Computed values

NaBC2 (C2) by r2SCAN → shear modulus of elasticity 100 GPa, Young's modulus 243 GPa
rhombohedral PbPd2O6 (R-3) by r²SCAN+rVV10 → net magnetic moment μ 0.00 μ_B/atom
GdCr2B6 (Immm) by r2SCAN → volumetric mass density 6.56 g cm⁻³, decomposition energy (negative if stable) 12 meV atom⁻¹, E_coh per atom 5.89 eV per atom, DOS(EF) 0.33 per eV per atom
tetragonal Sr4PS2Cl (I4/mmm) by r2SCAN → theoretical smallest direct gap 1.58 eV
tetragonal Cs4NiAg2O2 (I4/mmm) by PBE → E_form -0.58 eV per atom
zinc-blende CoO (F-43m) by HSE06 → theoretical bandgap 2.38 eV
L10 MnPd by r2SCAN → largest local moment 4.12 μ_B, magnetization 0.00 T, abs(P(EF)) 0.0 %, energy change from FM to the most stable non-FM ordering -162.4 meV per magnetic atom [measured: MnPd (CuAuI type, P4/mmm): ordered moment = 4.4 μB (for Mn, 298 K, neutron diffraction)]
Yb4Sn2O (I4/mmm) by r2SCAN → theoretical bandgap 0.00 eV
hexagonal KYTe2 (P6_3/mmc) by r²SCAN+rVV10 → volume per atom 35.1 Å^3/atom
Zr3InB (Pm-3m) by r2SCAN → net magnetic moment μ 0.00 μ_B/atom
BaEuCd2 (Fm-3m) by r2SCAN → shear modulus of elasticity 14.7 GPa, Young's modulus 37.1 GPa
triclinic C3PO2 (P1) by r²SCAN+rVV10 → volume per atom 11.6 Å^3/atom
rhombohedral TlCrS2 (R3m) by HSE06 → HSE06 band gap 0.36 eV
YRe2B2 (Fddd) by r2SCAN → volumetric mass density 10.78 g cm⁻³, decomposition energy (negative if stable) 156 meV atom⁻¹, E_coh per atom 6.64 eV per atom, DOS(EF) 0.46 per eV per atom
cubic NaH (F-43m) by r2SCAN → shear modulus of elasticity 6.9 GPa, Young's modulus 18 GPa
monoclinic Sr41Zn19 (P2/m) by r2SCAN → volumetric mass density 3.32 g cm⁻³, decomposition energy (negative if stable) 31 meV atom⁻¹, E_coh per atom 1.79 eV per atom, DOS(EF) 0.98 per eV per atom
tetragonal BiSnO2Cl (I4mm) by HSE06 → theoretical smallest direct gap 2.48 eV
orthorhombic Li2CuO2 (Immm) by PBEsol → frontier d-band width W 1.15 eV, dominant hopping parameter t for the frontier d bands 0.080 eV, spread in frontier d-orbital energies εd 0.00 eV
rhombohedral RbZn2(BO3)Cl2 (R32) by r²SCAN+rVV10 → net magnetic moment μ 0.00 μ_B/atom
elpasolite Rb2NaYF6 (Fm-3m) by G₀W₀@r²SCAN → smallest direct energy gap from single-shot GW with r²SCAN orbitals and eigenvalues 11.16 eV, energy of the minimum direct gap above Eg in r²SCAN-based G₀W₀ 0.00 eV
tetragonal Ba2ZnF6 (I4/mmm) by r²SCAN+rVV10 → volumetric mass density 5.67 g cm⁻³, decomposition energy (negative if stable) -6 meV atom⁻¹, E_coh per atom 4.99 eV per atom
Sc2HfZr2Pt5 (Cmcm) by r2SCAN → volumetric mass density 12.58 g cm⁻³, E_coh per atom 6.66 eV per atom, DOS(EF) 0.63 per eV per atom
tetragonal KMn4Sb2As (P4/mmm) by r2SCAN → volumetric mass density 4.83 g cm⁻³, decomposition energy (negative if stable) -9 meV atom⁻¹, E_coh per atom 3.13 eV per atom
tetragonal UOsPN (P4/nmm) by r2SCAN → volumetric mass density 12.66 g cm⁻³, decomposition energy (negative if stable) -25 meV atom⁻¹, E_coh per atom 6.58 eV per atom, DOS(EF) 0.57 per eV per atom